DFT results

compound, space group, system, method, longitudinal sound speed in the polycrystalline material [km s⁻¹], polycrystalline transverse sound velocity [km s⁻¹], elastic-constant Debye temperature TD [K], observed
Fe2In3Y4, P2/m, -, GGA-PBEsol, 4.089, 2.230, 262.4, -
Co3Ni2Ru, Amm2, -, r²SCAN, 6.079, 3.187, 473.8, -
Co2NiTi, P4/mmm, -, GGA-PBEsol, 6.542, 3.575, 531.4, -
Cu4HfZn, F-43m, -, PET-OMat-S (machine-learned potential), 4.547, 2.369, 329.7, -
La2FeTe, R-3m, on the lattice of La2GaTe, r²SCAN, 3.019, 1.442, 150.5, -
K2O, Pnma, -, GGA-PBEsol, 4.045, 2.203, 270.5, -
PbSnW6, Pm-3, -, MACE-MPA-0 (machine-learned potential), 4.673, 1.991, 260.7, -
Br3RbYb, Pm-3m, -, MACE-MPA-0 (machine-learned potential), 2.908, 1.617, 160.3, -
Mg6O8Ti, Fm-3m, -, SevenNet-0 (machine-learned potential), 8.110, 4.622, 701.3, -
MnSb2Ti, P-3m1, on the lattice of MnHfSb2, GGA-PBEsol, 4.138, 2.468, 293.2, -
InNiSb, F-43m, -, SevenNet-0 (machine-learned potential), 3.695, 1.459, 180.1, -
Cr4GaSe4Te4, F-43m, -, SevenNet-0 (machine-learned potential), 3.194, 1.551, 174.5, -
Ru7Al, Fm-3m, -, SevenNet-0 (machine-learned potential), 5.036, 0.928, 131.7, -
GaIrLiNi, F-43m, -, PET-OMat-S (machine-learned potential), 4.733, 2.489, 357.4, -
ZrMo2, Fd-3m, on the lattice of ZrCo2, MACE-MPA-0 (machine-learned potential), 7.084, 3.041, 425.6, "unstrained ZrMo2 (C15 Laves, Fd-3m): longitudinal speed of sound = 5733 m/s (polycrystal, 0.7% porosity, sample contains 5% Mo, pulse-echo ultrasound), transverse speed of sound = 2762 m/s, or 2.762 km/s (polycrystal, 0.7% porosity, sample contains 5% Mo, pulse-echo ultrasound)"
K2SiH6, Fm-3m, -, PET-MAD-S 1.6 (machine-learned potential), 4.712, 2.646, 373.8, -
RuPdAs, F-43m, -, PET-OMat-S (machine-learned potential), 5.288, 2.745, 361.7, -
CoSi, P213, on the lattice of VSi, HSE, 4.578, 3.248, 447.1, "unstrained CoSi (B20, P213): Debye temperature = 625 K (from elastic constants)"
AlAs3Ga4P2, Imm2, -, GGA-PBEsol, 5.487, 3.173, 376.0, -
Ni7V, Fm-3m, -, MEAM (force field), 6.005, 3.244, 476.6, -
Au5FeMnPt, Pmm2, -, GGA-PBEsol, 3.595, 1.465, 196.8, -
CGeY3, Pm-3m, -, PET-OMat-S (machine-learned potential), 5.619, 3.467, 404.5, -
ordered AlP0.25As0.75, Amm2, -, GGA-PBEsol, 6.202, 3.476, 409.3, -
AgTa3, Pm-3n, -, EAM (force field), 4.091, 1.895, 239.5, -